DFT results

PET-OMat-S (machine-learned potential) run on Mn2PdAu3 (space group Cmmm) (remark: doubtful: it relaxed to a cell whose proportions differ from the given one's by over 8%) finished: formation energy = -0.15 eV/atom
AM05 run on CrPb2 (space group P6222) (remark: doubtful: it includes the strain energy of another functional's geometry) finished: formation energy = 0.61 eV/atom